Computed values

NMe3 adsorbed on bare Mo(110) (coverage 0.89 per nm², intact) was studied in r²SCAN+rVV10, where its shortest bond from adsorbate N to surface Mo equals 2.40 Å and its largest C-N bond length change upon adsorption equals 0.030 Å.